Simulation summary

(110) surface of CoSi₂ in the fluorite structure after adsorption of one O atom per simulation cell, surface unit cell of area 120 Å² | PBEsol + Boltzmann transport (remark: the same calculation in r2SCAN missed its lab check on pure metals; the bare face reconstructs in this cell) | diffuseness 1 - p of electron scattering (share of drift momentum lost, 0 if specular) 0.452 | added resistivity times thickness per surface of a thick film (averaged over current directions) 7.67 μΩ cm nm | added resistivity times thickness per surface of a thick film (current along [1-10]) 5.66 μΩ cm nm | added resistivity times thickness per surface of a thick film (current along [001]) 9.70 μΩ cm nm | diffuse-scattering cross-section per defect 17.9 Å² | rise in resistivity times thickness over the clean surface's, scaled to one defect per nm² 3.03 μΩ cm nm
low quartz (SiO₂), Ptᵢ, charge -1, spin 1/2, about C1 symmetry, nucleus: O with 2 Si at 1.61 to 1.72 Å, 2.84 Å from the atom with the most spin | r²SCAN on HSE06 geometries (remark: this charge is never the stable one; in a test radical the isotropic part was over 25% off the all-electron value) | isotropic ¹⁷O hyperfine coupling a -19.1 MHz | axial ¹⁷O hyperfine coupling b (A∥ = a + 2b) -7.34 MHz
cleavage of chlorine from surface-bound SiClN(CH₃)₂, with SiN(CH₃)₂ and Cl both staying adsorbed, on TaSi₂(10-12) terminated by silicon | rev-vdW-DF2 (remark: this method missed its lab check) | activation barrier from the adsorbed reactant 0.69 eV
AlN(10-10) with full NH₂ coverage of the surface Al sites and full H coverage of the surface N sites (one per site), reaction N-H* + N-AlEt2* → (N)2AlEt* + C2H6 (later ligand exchange; following N-H* + AlEt3 → N-AlEt2* + C2H6; the grafted Al is bonded to one N and one NH2 of the surface), 0.93 nm² surface cell | r²SCAN+rVV10 | Bader charge of the reacting Al atom at the transition state 2.44 e | Bader charge of the reacting C atom at the transition state -0.54 e
vacancy-compensated Sr-doped Pca2₁ ZrO₂, Sr on 3.12% of cation sites and vacancies on 1.56% of O sites, epitaxially strained to the (001) plane of the polar phase at -2% biaxial strain, in its own lowest-energy orientation, single Zr₃₁SrO₆₃ SQS | r²SCAN+rVV10 (remark: not checked against measurements) | energy relative to the polar Pca21 film -23.6 meV per formula unit
the reaction 40/13 Al3Ta(s) + TaCp(CO)4(g) → 4/3 Al2O3(s) + 1.641 Al4C3(s) + 53/13 TaC(s) + 5/2 H2(g) | rev-vdW-DF2 (remark: this method missed its lab check, putting depositions too far uphill) | electronic reaction energy -19.37 eV | reaction free energy with each gas at 1 bar (200 °C) -19.75 eV | reaction free energy with each gas at 1 bar (300 °C) -19.68 eV | reaction free energy with each gas at 1 bar (400 °C) -19.61 eV
planar-constrained hexagonal h-GaN doped with Ti on 12.5% of cation sites and charge-balanced by 4.17% cation vacancies, σ = 0, single SQS configuration, Ga₄₀Ti₆N₄₈ | r²SCAN+rVV10 | volume per cation site 22.04 Å³ | c/a ratio 1.387
reaction of H₂SO₄ with MoO₂(OH)–OMoO₂OH (model compound for MoO₃) that cleaves the Mo–O linkage in aqueous solution, 3 additional explicit water molecules, 1 M preassociated etchant, incoming ligand binds to the metal first | ωB97M-V/SMD//B3LYP-D4 (remark: this method missed its lab check; includes the metal's uptake of water; the metal may hold too few waters; forms with a further bridge, which can be much lower, were left out) | Gibbs energy of the reactant complex relative to the separated reactants (25 °C) 22.4 kJ/mol | Gibbs energy of the first transition state relative to the separated reactants (Mo-O forms, 25 °C) 44.7 kJ/mol | Gibbs energy of the intermediate relative to the separated reactants (with the bond whole and a new group other than water on the metal, 25 °C) -5.0 kJ/mol | Gibbs energy of the product complex relative to the separated reactants (25 °C) 45.0 kJ/mol